Simulation summary

Task: estimate the r²SCAN result for a nitrogen-for-tin substitution (next to 2 Si and 2 Sn) in ordered Si<sub>0.5</sub>Sn<sub>0.5</sub> (P1) (substitution level 1/16).
Answer: density of states within about 0.4 eV of the Fermi level 0.171 states/eV per atom

Q: What does GGA-PBEsol give for I substituting for Se (5-fold site) in Pd3Se4 (P-1) (1 in 20)?
A: The substitution energy is 0.48 eV.

Task: estimate the MACE-MPA-0 (machine-learned potential) result for Ru3RhAl4 (P4/mmm).
Answer: bulk modulus 195 GPa

Task: estimate the r²SCAN result for SrLaPt2As2 (P-3m1).
Answer: lattice constant a 4.318 Å, lattice constant c 8.598 Å, density 9.170 g/cm³, mean distance to the nearest neighbour 2.754 Å and shortest distance between two atoms 2.493 Å

Task: estimate the GGA-PBEsol result for the (101) face of Ni<sub>8</sub>Sb (I4/mmm) (12.9 Å slab).
Answer: density of states within about 0.2 eV of the Fermi level 1.513 states/eV per atom, spin polarisation near the Fermi level -50.12 % and largest spin moment on one atom 0.434 μB

Q: What does r²SCAN+rVV10+SOC give for substitutional lithium (site 1 of 2) in Ge-III (substitution level 1/48) (remark: doubtful: it includes the strain energy of another functional's geometry)?
A: The substitution energy is 1.49 eV.

Task: estimate the r²SCAN+rVV10 result for a neutral vacant manganese site in MnFePt<sub>2</sub>Ni<sub>4</sub> (Pmm2) (32-atom cell, μ<sub>i</sub> = μ<sub>i</sub>(pure element)) (remark: doubtful: it includes the strain energy of another functional's geometry).
Answer: formation energy 2.73 eV

Task: estimate the r²SCAN result for the (100) face of Ni<sub>7</sub>As<sub>2</sub>Te (I4/mmm) (7.6 Å slab).
Answer: mean distance to the nearest neighbour 2.339 Å, distance between the film's outermost nuclei 8.188 Å and shortest distance between two atoms 2.263 Å

Q: What does r²SCAN give for the (110) face of fluorite-type RaF<sub>2</sub> (6.7 Å slab)?
A: The ionization potential is 6.34 eV.

Task: estimate the WC result for the (110) face of Pb<sub>4</sub>SnS<sub>5</sub> (I4/m) (19.7 Å slab) (remark: doubtful: it includes the strain energy of another functional's geometry).
Answer: surface energy 0.43 J/m2

Q: What does r²SCAN give for Mn<sub>2</sub>CoNi<sub>5</sub> (P4/mmm)?
A: The lattice constant a is 3.587 Å and the lattice constant c is 7.022 Å.

Task: estimate the GGA-PBEsol result for CaMgS<sub>2</sub> (Pmmn).
Answer: calculated band gap 1.77 eV

Task: estimate the r²SCAN+D3(BJ) result for a tellurium-for-selenium substitution (3-fold site) in TiSe<sub>5</sub> (Cmcm) (Te doping level: 10%).
Answer: lattice constant a 3.594 Å, lattice constant b 13.64 Å, lattice constant c 12.14 Å, mean distance from the doped site to its 3 nearest neighbours 2.705 Å and change in volume per atom 2.558 %

Task: estimate the GGA-PBEsol result for a neutral vacant boron site in V<sub>5</sub>B<sub>2</sub>C (I4/mcm) (32-atom supercell).
Answer: density of states within about 0.4 eV of the Fermi level 0.545 states/eV per atom

Task: estimate the HSE result for ordered Zn<sub>0.5</sub>Cd<sub>0.5</sub>S<sub>0.25</sub>Te<sub>0.75</sub> (Cmm2).
Answer: density 5.425 g/cm³, mean distance to the nearest neighbour 2.559 Å, lattice constant a 8.664 Å, lattice constant b 8.744 Å, lattice constant c 6.225 Å and mean distance from Cd to its 4 nearest neighbours 2.756 Å

Task: estimate the BEEF-vdW result for the (110) face of Zr<sub>3</sub>In<sub>2</sub>Al (P4/mmm) (8.7 Å slab).
Answer: work function 4.01 eV